vacuum-separated HfO2 (100) slab containing 6 cation planes and constructed from the non-centrosymmetric orthorhombic structure (space group Pca2_1), polarization axis c, +1.5% applied biaxial strain, adsorbate-free by HSE06 on r2SCAN+rVV10 geometries (remark: not checked against measurements; it may have no barrier to the lower form; only metastable; the k-mesh can miss a band edge) → E_vac − E_CBM(bulk) averaged over both faces 2.68 eV
unsupported (011) nanosheet comprising 8 cationic layers of m-ZrO2 (P21/c), 3 NH3 adsorbed on each surface per 38 Å² cell by one-shot HSE06 on r2SCAN+rVV10 orbitals and geometries (remark: not checked against measurements; sensitive to the arrangement of H; the k-mesh can miss a band edge) → E_vac − E_CBM(bulk) averaged over both faces -0.15 eV
unsupported (001) nanosheet comprising 6 cationic layers of m-Hf0.5Zr0.5O2 (P21/c), Hf/Zr alternating plane by plane, after adsorption of 3 H2O per side per 27 Å² cell by one-shot HSE06 on r2SCAN+rVV10 orbitals and geometries (remark: not checked against measurements; some molecules are loosely bound and turn easily; sensitive to the arrangement of H; the k-mesh can miss a band edge) → bulk-based electron affinity of the surface with the higher vacuum level 1.20 eV, electron affinity measured from the bulk E_C to the lower of the two surface vacuum levels 0.95 eV
6-cation-layer rutile (P42/mnm) TiO2(100) slab in vacuum, 2 by 2 cell, each surface having taken up 3 H2O for every 54 Å² by one-shot HSE06 on r2SCAN+rVV10 orbitals and geometries (remark: not checked against measurements; sensitive to the arrangement of H; one-shot gaps come out too wide in this compound; the k-mesh can miss a band edge) → E_vac − E_CBM(bulk) averaged over both faces 3.38 eV